O vacancy with added F near the amorphous Al2O3/amorphous SiO2 interface, 1.7 Å into the amorphous SiO2 from interface 1
functional: TASK
remark: one site in one model; includes a wider rearrangement of the stack; the same calculation in HSE06 missed its lab check
Fermi level above the amorphous Al2O3 VBM at which charge states +1 and -1 have equal formation energy: 4.21 eV